DFT results

* intermetallic Pt3Ir2Al (Cmmm): SevenNet-0 (machine-learned potential) bulk elastic modulus 253 GPa
* BiGaWO6 (bismuth gallium tungsten oxide) (P312): PET-OMAD-S+D3(BJ) (machine-learned potential) bulk elastic modulus 141 GPa
* Zr4CdC2As (P-6m2): SevenNet-0 (machine-learned potential) bulk elastic modulus 130 GPa
* intermetallic AuCu2Ag (P4/mmm): DFT-PBEsol bulk elastic modulus 156 GPa
* Mg2CdZn2S5 (magnesium cadmium zinc sulfide) (I-4m2): SevenNet-0 (machine-learned potential) bulk elastic modulus 60 GPa
* Ga4Se3S (P63mc): MACE-MPA-0+D3(BJ) (machine-learned potential) bulk elastic modulus 36 GPa
* TiAg (Pm-3m): DFT-PBEsol bulk elastic modulus 126 GPa
* Cs2LiSbCl6 (Fm-3m): DFT-PBEsol bulk elastic modulus 23 GPa
* Cu3PTe4 (P-43m): MACE-MPA-0 (machine-learned potential) bulk elastic modulus 45 GPa
* intermetallic MnAl2 (P4/mmm): optPBE-vdW bulk elastic modulus 98 GPa
* MgAgZn2Se4 (magnesium silver zinc selenide) (Ama2): DFT-PBEsol bulk elastic modulus 58 GPa
* Rb2NaAuH6 (rubidium sodium gold hydride) (I4/mmm): DFT-PBEsol bulk elastic modulus 14 GPa
* intermetallic WRhCoCu (F-43m): DFT-r2SCAN (remark: doubtful: the cell is unstable against strain in DFT) bulk elastic modulus 246 GPa
* Mn2Ti2CSi2 (I4/mmm): DFT-r2SCAN (remark: doubtful) bulk elastic modulus 148 GPa
* Ba2ZrSnO6 (P4/mmm): rigid-ion Morse (force field) bulk elastic modulus 167 GPa
* TaWCo4 (P-3m1): DFT-PBEsol bulk elastic modulus 296 GPa
* intermetallic Co2NiCuAl4 (Pmm2): DFT-PBEsol bulk elastic modulus 172 GPa
* intermetallic Y2CoRu2 (Immm): MACE-MPA-0 (machine-learned potential) bulk elastic modulus 110 GPa
* Zn4S3Te (Pm): PET-OMat-S (machine-learned potential) bulk elastic modulus 58 GPa
* intermetallic MnPtAu2 (P4/mmm): PET-OMat-S (machine-learned potential) (remark: not the ground state) bulk elastic modulus 150 GPa
* intermetallic ReCo3 (P63/mmc): SevenNet-0 (machine-learned potential) bulk elastic modulus 298 GPa
* intermetallic TaPt2Ni (I-4m2): EAM (force field) bulk elastic modulus 227 GPa
* FeO4 (I-42m): HSE06+D3 bulk elastic modulus 5 GPa
* Cd2Zn2SSe3 (P3m1): DFT-PBEsol bulk elastic modulus 60 GPa
* intermetallic Co5Ni7 (Cmmm): DFT-r2SCAN bulk elastic modulus 223 GPa
* Cs2PbCl2At2 (I4/mmm): PET-MAD-S 1.6 (machine-learned potential) bulk elastic modulus 14 GPa
* intermetallic Sc3Cu2Zn (P4/mmm): DFT-HSE06 bulk elastic modulus 85 GPa
* L12 Fe3Ga: DFT-PBEsol bulk elastic modulus 189 GPa
* copper(I) dicyanamide (Cmcm): MACE-MPA-0+D3(BJ) (machine-learned potential) (remark: doubtful: it relaxed to a cell whose proportions differ from the given one's by over 8%) bulk elastic modulus 33 GPa
* intermetallic MnCo2Mg3 (P4/mmm), in the unit cell of MnCo2Tl3: DFT-HSE06 bulk elastic modulus 18 GPa
* Hf4GaGeC2 (P-6m2): MACE-MPA-0 (machine-learned potential) bulk elastic modulus 147 GPa
* WAlO4 (tungsten aluminum oxide) (Cmmm): DFT-PBEsol bulk elastic modulus 254 GPa